TiHf2SiO8 (I-4m2), at 9 GPa by r²SCAN → cell volume per atom 11.0 A^3/atom
ordered Ca3Mg0.5Cd1.5In (I4mm) by HSE → ΔEf -0.35 eV atom⁻¹